DFT results

* NaPO$_3$ (space group P-1): DFT-HSE06 computed band gap 7.2 eV
* Ac$_2$N$_2$Se (space group C2/c): DFT-r2SCAN computed band gap 1.0 eV